According to r²SCAN ΔSCF, Zr_Y–V_O in bixbyite Y2O3 (charge -1, on the Y site with 6 O at 2.25 to 2.33 Å, atom: Y with 5 O at 2.23 to 2.34 Å, 2.3 Å from the defect) (remark: such values missed their lab check, which had only other elements; the ground state's spin is unsure) has an initial-state component of the yttrium 3d XPS chemical shift, referenced to the same crystallographic site in the defect-free host of -0.17 eV. According to PBEsol on HSE06 geometries, Ga on In's site next to N on O's site in bixbyite In2O3 (space group Ia-3) (charge +2, spin 1/2, on the In site with 6 O at a mean 2.19 Å, about C1 symmetry, nucleus: Ga with 4 O at 1.91 to 2.05 Å and 1 N at 1.92 Å, part of the defect, 1.92 Å from the atom with the most spin) (remark: the isotropic part lacks core polarization) has an isotropic hyperfine parameter a(⁶⁹Ga) of -83.0 MHz and a Ga-69 dipolar hyperfine constant A_dip (A∥ = A_iso + 2A_dip) of 3.13 MHz.